Computed values

compound & system & theory & remark & integrated IR absorption intensity per cell, summed over both in-plane polarisations [km/mol] \\
\hline
otherwise H-covered Si(001)-2×1 & band of the scissor of SiH2 bonded to two Si (one mode per cell) at the reacting site after the step Si2H6(g) → Si2H5* + H* (at the two atoms of one dimer (bare Si and bare Si)), 2.4 nm² cell & PBEsol & not checked against measurements; the product may have lower forms; rough, from few k-points & 13 \\